Q: What does optB88-vdW give for rock-salt ScN in Fm-3m?
A: The formation energy is -2.28 eV/atom.
Experiment gives it a formation enthalpy of -285 kJ/mol, or -1.48 eV/atom (298 K).